Simulation summary

compound  theory  result
Fdd2 Y3Ge5(001) on F-43m BAs(110)  r2SCAN+rVV10  shortest distance across 2.02 Å; interface dipole -0.73 eV
fcc Ni(100) on a monoclinic SrSiO3(100) substrate  r2SCAN+rVV10  shortest distance across 2.00 Å; interface dipole 2.57 eV
I4/mmm ZrH2(112) on Pbca HfO2(001)  r2SCAN+rVV10  shortest distance across 2.13 Å; interface dipole -1.04 eV
hexagonal PtSb(10-11) on a hexagonal In2Se3(10-10) substrate  r2SCAN+rVV10  shortest distance across 2.51 Å; interface dipole -0.15 eV
P63/mcm Nb5N6(0001) on Pnnm OsAs2(010)  r2SCAN+rVV10  shortest distance across 2.57 Å; interface dipole -1.47 eV
rhombohedral As(0001) on a cubic CuBr(110) substrate  r2SCAN+rVV10  shortest distance across 2.29 Å; interface dipole -0.46 eV
Im-3m V(111) on R3m Sb2TeSe2(0001)  r2SCAN+rVV10  shortest distance across 2.69 Å
Fm-3m VN(100) on Cmmm Ta5B6(010)  r2SCAN+rVV10  shortest distance across 1.58 Å
Cu3Au-type VIr3(100) on a rhombohedral MgCN2(01-12) substrate  r2SCAN+rVV10  shortest distance across 2.12 Å; interface dipole 1.73 eV
Fm-3m TiC(100) on Fm-3m BaF2(111)  r2SCAN+rVV10  shortest distance across 2.02 Å; interface dipole 1.65 eV
cubic Ir(100) on a tetragonal InGaAs2(001) [zincblende (100)] substrate  r2SCAN+rVV10  shortest distance across 2.45 Å; interface dipole 1.30 eV
trigonal Ta2C(10-10) on a trigonal La2O2S(01-11) substrate  r2SCAN+rVV10  shortest distance across 2.02 Å; interface dipole 1.48 eV